First-principles data

- orthorhombic scandium cobalt arsenide Sc$_{2}$CoAs [Amm2], (010) biaxial strain, ε = -2.4%: PBEsol volume 16.5 Å³/atom
- cubic UNi$_{4}$Al intermetallic [F-43m]: HSE06 volume 13.1 Å³/atom